kesterite AgCuZnSnSe$_4$ / DFT-r2SCAN / lattice constant a: 5.834 Å / lattice constant c: 11.59 Å / density: 5.651 g/cm³ / mean distance to the nearest neighbour: 2.476 Å
ordered Hg$_{0.75}$Zn$_{0.25}$S$_{0.5}$Se$_{0.5}$ (Cmm2, orthorhombic) / DFT-r2SCAN / lattice constant a: 8.330 Å / lattice constant b: 8.413 Å / lattice constant c: 5.914 Å / density: 7.125 g/cm³ / mean distance to the nearest neighbour: 2.467 Å
Zn5S2SeTe2 (Cm), +2% biaxial strain in the (001) plane / DFT-HSE06 / lattice constant a: 13.82 Å / lattice constant b: 4.165 Å / lattice constant c: 9.955 Å / density: 4.926 g/cm³ / mean distance to the nearest neighbour: 2.442 Å / shortest distance from Zn to its first shell of neighbours: 2.360 Å
scandium indium aluminum nitride (Sc$_2$InAl$_3$N$_6$) (P$\bar{3}$m1, trigonal), -0.8% equibiaxial strain in (0001) / DFT-r2SCAN / lattice constant a: 3.027 Å / lattice constant c: 14.99 Å / density: 5.161 g/cm³ / mean distance to the nearest neighbour: 2.113 Å / shortest distance from Sc to its first shell of neighbours: 2.200 Å / longest distance from Sc to its first shell of neighbours: 2.201 Å
tetraarsenic triselenide (R$\bar{3}$m, rhombohedral), at 3 GPa / r2SCAN+D3(BJ) / lattice constant a: 3.731 Å / lattice constant c: 37.00 Å / density: 5.994 g/cm³ / mean distance to the nearest neighbour: 2.595 Å / shortest distance from Se to its first shell of neighbours: 2.596 Å / longest distance from Se to its first shell of neighbours: 2.754 Å
Zn2TaN3 (Cmc21) / DFT-r2SCAN / lattice constant a: 9.797 Å / lattice constant b: 5.734 Å / lattice constant c: 5.376 Å / density: 7.780 g/cm³ / mean distance to the nearest neighbour: 1.958 Å
GaAl3P3Sb (Cm), -1% uniaxial strain along [010] / DFT-HSE06 / lattice constant a: 14.83 Å / lattice constant b: 3.944 Å / lattice constant c: 6.915 Å / density: 3.389 g/cm³ / mean distance to the nearest neighbour: 2.404 Å / shortest distance from Al to its first shell of neighbours: 2.359 Å
zinc-blende cadmium sulfide, +0.8% strain applied along the [111] axis / DFT-r2SCAN / lattice constant a: 5.884 Å / density: 4.712 g/cm³ / mean distance to the nearest neighbour: 2.547 Å / shortest distance from S to its first shell of neighbours: 2.547 Å / longest distance from S to its first shell of neighbours: 2.550 Å / mean transverse strain: -0.249 % [experimental value: unstrained CdS (cubic, F-43m): a = 5.839 Å, density 4.82 g/cm³]
cesium rubidium bromide (Cs$_2$RbBr$_3$) (P$\bar{3}$m1, trigonal) / DFT-HSE06 / lattice constant a: 5.106 Å / lattice constant c: 12.54 Å / density: 3.467 g/cm³ / mean distance to the nearest neighbour: 3.593 Å
Sc$_2$S$_2$Se (Immm, orthorhombic) / DFT-r2SCAN / lattice constant a: 3.767 Å / lattice constant b: 5.120 Å / lattice constant c: 11.86 Å / density: 3.382 g/cm³ / mean distance to the nearest neighbour: 2.594 Å / shortest distance from Sc to its first shell of neighbours: 2.567 Å
indium antimonide (In$_2$Sb) (P6$_3$/mmc, hexagonal) / DFT-r2SCAN / lattice constant a: 5.375 Å / lattice constant c: 6.530 Å / density: 7.143 g/cm³ / mean distance to the nearest neighbour: 3.157 Å / mean distance from In to its 11 nearest neighbours: 3.408 Å
YSc$_3$C$_2$S$_2$ (P3m1, trigonal) / DFT-PBEsol / lattice constant a: 3.477 Å / lattice constant c: 12.06 Å / density: 4.102 g/cm³ / mean distance to the nearest neighbour: 2.427 Å